DFT results

When In6Se7S (space group R3m) (far pair) is calculated with HSE06+D3(BJ) (remark: doubtful: it includes the strain energy of another functional's geometry), the interaction energy of the pair (negative for attraction) is 0.094 eV. We ran HISS on rhombohedral O9 Pb1 Ti8 (space group R3m, rhombohedral) (distant dopant pair) (remark: doubtful: it includes the strain energy of another functional's geometry) and found that its interaction energy of the pair (negative for attraction) is -0.636 eV. When orthorhombic Al1 C1 Ga6 N6 (space group C222$_1$, orthorhombic) (distant dopant pair) is calculated with SevenNet-0 (machine-learned potential), the interaction energy of the pair (negative for attraction) is 0.098 eV. When monoclinic Cd1 Mg7 Rh4 (space group C2/m, monoclinic) (close dopant pair) is calculated with rMS-RPBEl (remark: doubtful: it includes the strain energy of another functional's geometry), the interaction energy of the pair (negative for attraction) is 0.026 eV. We ran DFT (r2SCAN) on hexagonal Co6 Ge5 Mn6 W1 (space group P$\bar{6}$2m, hexagonal) (distant dopant pair) (remark: doubtful: it includes the strain energy of another functional's geometry) and found that its interaction energy of the pair (negative for attraction) is -0.293 eV. When monoclinic I1 Mo2 S1 Se6 Ta2 (space group Cm, monoclinic) (distant dopant pair) is calculated with HSE03 (remark: doubtful: it includes the strain energy of another functional's geometry), the interaction energy of the pair (negative for attraction) is 0.204 eV. When Mg4B15Ge (space group P1) (far pair) is calculated with hybrid DFT (HSE06) (remark: doubtful: it includes the strain energy of another functional's geometry), the interaction energy of the pair (negative for attraction) is -1.766 eV. When tetragonal Au16 Fe2 Ti9 (space group I4/mmm, tetragonal) (close dopant pair) is calculated with DFT (r2SCAN) (remark: doubtful: the cells may be in different spin or electronic states, so their differences needn't come from the stated change), the interaction energy of the pair (negative for attraction) is -0.997 eV. When triclinic Cl6 Sb1 Se11 (space group P1, triclinic) (intermediate defect pair) is calculated with optB88-vdW (remark: doubtful: it includes the strain energy of another functional's geometry), the interaction energy of the pair (negative for attraction) is 0.046 eV. When monoclinic Co3 Ni2 Si9 Zn1 (space group C2/m, monoclinic) (close dopant pair) is calculated with GFN1-xTB (tight binding) (remark: doubtful: it includes the strain energy of another functional's geometry), the interaction energy of the pair (negative for attraction) is -0.051 eV. When tetragonal Ag2 Fe1 Ir3 Rh10 (space group P4mm, tetragonal) (intermediate defect pair) is calculated with PET-OMat-S (machine-learned potential), the interaction energy of the pair (negative for attraction) is 0.366 eV. We ran PET-OMat-S (machine-learned potential) on cubic Be7 Cu8 Fe1 (space group Fd$\bar{3}$m, cubic) (distant dopant pair) and found that its interaction energy of the pair (negative for attraction) is 0.133 eV. We ran PBEsol+SOC on Fe4MnSi7 (space group I4/mmm) (middle pair) (remark: doubtful: it includes the strain energy of another functional's geometry) and found that its interaction energy of the pair (negative for attraction) is 0.521 eV. We ran DFT (r2SCAN) on trigonal B1 C5 Mo2 Si2 Ta2 (space group P3m1, trigonal) (distant dopant pair) (remark: doubtful: the cells may differ in a second way, such as a distortion that only some of them made, so their differences needn't come from the stated change) and found that its interaction energy of the pair (negative for attraction) is 0.264 eV. We ran OFR2 on monoclinic Ag4 Ge2 Hg2 P1 S7 (space group Cm, monoclinic) (distant dopant pair) (remark: doubtful: it includes the strain energy of another functional's geometry) and found that its interaction energy of the pair (negative for attraction) is -0.014 eV. When Cr2PtRh5 (space group Fmm2) (close pair) is calculated with r2SCAN-L (remark: doubtful: it includes the strain energy of another functional's geometry), the interaction energy of the pair (negative for attraction) is 0.022 eV. When orthorhombic Al7 Cd1 In6 Mg2 Sr4 (space group Amm2, orthorhombic) (intermediate defect pair) is calculated with optB88-vdW (remark: doubtful: it includes the strain energy of another functional's geometry), the interaction energy of the pair (negative for attraction) is 0.061 eV. When orthorhombic Ag4 Ca5 Ga2 La1 (space group Cmmm, orthorhombic) (close dopant pair) is calculated with SevenNet-l3i5 (machine-learned potential), the interaction energy of the pair (negative for attraction) is 0.024 eV. When triclinic Al1 Fe9 Si6 (space group P1, triclinic) (intermediate defect pair) is calculated with DFT (PBEsol) (remark: doubtful: the reference from which the result counts may be unsound), the interaction energy of the pair (negative for attraction) is 0.930 eV. When Ag4Zn2Sn2S2Te5I (space group P1) (far pair) is calculated with MS0 (remark: doubtful: it includes the strain energy of another functional's geometry), the interaction energy of the pair (negative for attraction) is 0.037 eV. We ran CHGNet 0.3.0 (machine-learned potential) on triclinic Al11 Cu2 Ga1 Ti2 (space group P1, triclinic) (distant dopant pair) (remark: doubtful: the cells may differ in a second way, such as a distortion that only some of them made, so their differences needn't come from the stated change) and found that its interaction energy of the pair (negative for attraction) is -0.016 eV. When trigonal C5 K3 Pd3 Rb3 Si1 (space group P3, trigonal) (distant dopant pair) is calculated with optB88-vdW (remark: doubtful: it includes the strain energy of another functional's geometry), the interaction energy of the pair (negative for attraction) is -0.542 eV. When triclinic Bi2 Ga14 Se7 Te12 (space group P1, triclinic) (close dopant pair) is calculated with r2SCAN+rVV10 (remark: doubtful: it includes the strain energy of another functional's geometry), the interaction energy of the pair (negative for attraction) is -0.405 eV. We ran DFT (r2SCAN) on hexagonal Au1 Cu5 Ga6 Mn6 (space group P$\bar{6}$2m, hexagonal) (distant dopant pair) (remark: doubtful) and found that its interaction energy of the pair (negative for attraction) is 0.023 eV. When orthorhombic Al7 Co2 Ge1 Mn6 (space group Amm2, orthorhombic) (close dopant pair) is calculated with r2SCAN+rVV10 (remark: doubtful: it includes the strain energy of another functional's geometry), the interaction energy of the pair (negative for attraction) is 0.273 eV. When Ta2PTe7I2 (space group P1) (far pair) is calculated with rVV10, the interaction energy of the pair (negative for attraction) is -0.394 eV. When Ca10InHg5 (space group Cm) (middle pair) is calculated with PET-OMat-S (machine-learned potential), the interaction energy of the pair (negative for attraction) is -0.003 eV. We ran DFT (PBEsol) on triclinic Mg7 P2 Sc7 Se12 (space group P1, triclinic) (distant dopant pair) (remark: doubtful: the reference from which the result counts may be unsound) and found that its interaction energy of the pair (negative for attraction) is 0.039 eV. When triclinic N1 O9 V4 (space group P1, triclinic) (close dopant pair) is calculated with rVV10 (remark: doubtful: the reference from which the result counts may be unsound), the interaction energy of the pair (negative for attraction) is -0.113 eV. We ran DFT (r2SCAN) on In7HgP4As4 (space group P1) (close pair) (remark: doubtful: the cell, or its vacuum, may be too small for this result) and found that its interaction energy of the pair (negative for attraction) is -0.008 eV. We ran DFT (PBEsol) on monoclinic Cd1 Ga6 N2 P5 (space group C2, monoclinic) (distant dopant pair) (remark: doubtful: the reference from which the result counts may be unsound) and found that its interaction energy of the pair (negative for attraction) is -0.078 eV. When triclinic F2 Mo3 N16 Sc15 (space group P$\bar{1}$, triclinic) (close dopant pair) is calculated with hybrid DFT (HSE06) (remark: doubtful: it includes the strain energy of another functional's geometry), the interaction energy of the pair (negative for attraction) is 0.925 eV.